Task: estimate the r²SCAN result for a Zn atom (bonded to 4 O; 3.16 Å from the defect) at interstitial H (charge +1; as a hydroxyl; nearest metals Zn at 2.3 Å, In at 2.6 Å, In at 2.8 Å, In at 2.9 Å and Zn at 3.2 Å) in amorphous indium-zinc oxide (1:2 In:Zn) (remark: not checked against measurements; a learned potential made the glass; without the cell's charged background, about 0.2 eV higher per unit of positive charge; with the core hole its sign may differ).
Answer: initial-state Zn 1s core-level shift (CLS) from the mean Zn binding energy in the defect-free film 0.31 eV and defect-induced initial-state shift in the Zn 1s binding energy of the same atom 0.27 eV

Task: estimate the rev-vdW-DF2//r²SCAN+rVV10 result for tetrakis(dimethylamido)hafnium adsorbed on a full inhibitor layer of trimethoxy(propyl)silane (bound by Si(nPr)(OMe)3 → SiC5H13O2* + CH2O* + ½ H2; 2.0 per nm²) on clean Mo(110) surface (1.54 nm² supercell) (remark: not checked against measurements).
Answer: molecular adsorption energy, E(surface + molecule) − E(surface) − E(molecule) -0.65 eV